Simulation summary

Task: estimate the r2SCAN+rVV10 result for Y2Pd6Al (#12).
Answer: bulk modulus 137 GPa

Task: estimate the r2SCAN+rVV10 result for La3Pd5Si (#74).
Answer: bulk modulus 97 GPa